PBEsol predicts that Mn_Ge^{×} in inverse Heusler CoGeMn2 in No. 216 (32-atom cell, from the pure elements) (remark: doubtful) has an E_f of 0.80 eV.

r2SCAN predicts that ordered Ga2Si0.25Ge0.75O in No. 5 has a D_calc of 5.324 g cm⁻³, a mean NN distance of 2.155 Å, a lattice parameter along the a axis of 7.155 Å, a b of 10.58 Å, a unit cell dimension c of 7.152 Å and a lattice angle β of the conventional cell of 90.14 °.

HSE06 gives the (100) surface of CaNiSb2 in P4/nmm (4.3 Å film) a work function φ of 4.57 eV.

PBEsol gives ordered In0.2Al0.8P0.2Sb0.8 in No. 82 a computed VBM–CBM gap of 1.14 eV.

PBEsol gives CoNi5In2 intermetallic in No. 139 a density of states N(E) averaged over approximately EF ± 0.4 eV of 1.162 states/eV per atom, a spin polarization near EF of -49.66 %, a maximum local spin moment of 1.394 μB and an energy relative to the composition-weighted average of Ni3In and Co3In in their Pm-3m forms of 12.26 meV per atom.

r2SCAN predicts that a (0 1 0)-oriented beta-HNSr surface (5.8 Å film) has a computed VBM–CBM gap of 1.04 eV.

r2SCAN gives Ga substituting for Sn in HfSnO4 in P-421m (1 in 4) a lattice parameter along the a axis of 4.785 Å, a unit cell dimension c of 6.379 Å, a doped-site bond distance d_avg, averaged over the 6 nearest neighbours of 2.013 Å and a relative change in volume per atom of -1.498 %.

HSE06 gives a (001) film of CaLaSi2 (about 13 Å thick (on the ordered crystal's own axes), with Sn for the outermost Si) a computed VBM–CBM gap of 0.00 eV.

LDA predicts that Vac_Ga^{×} (site 3 of 3) in As2Ga3In3Sb4 in No. 156 (36-atom cell) has a computed E_LUMO − E_HOMO of 0.000 eV.

HSE06 gives U2OsAl3 in P63/mmc a computed VBM–CBM gap of 0.00 eV.

r2SCAN predicts that Vac_Ni^{×} in Pd4Ni intermetallic in No. 166 (35-atom cell) has a density of states N(E) averaged over approximately EF ± 0.4 eV of 1.042 states/eV per atom, a spin polarization near EF of -33.39 %, a net spin magnetic moment per cell of 15.83 μB and a maximum local spin moment of 1.141 μB.

r2SCAN+rVV10 predicts that Vac_Ti^{×} in LiO7P2Ti in No. 4 (44-atom cell, from the pure elements) (remark: doubtful: a label or description may not fit the structure that was computed) has an E_f of 5.01 eV.